Computed values

[r²SCAN+rVV10] monoclinic Tl2NaRb3Cl6 in C2/m, monoclinic: effective mass m_n* for electrons 5° away from the a axis = 0.57 m_e, electron effective mass along b = 0.58 m_e, effective mass of electrons at an angle of 5° to the normal of the ab plane = 0.94 m_e
[r²SCAN+rVV10] monoclinic NiSiSe3 in C2/m, monoclinic: electron effective mass along b = 0.40 m_e, effective mass of electrons at an angle of 9° to the normal of the ab plane = 0.48 m_e, effective mass m_n* for electrons 9° away from the a axis = 2.0 m_e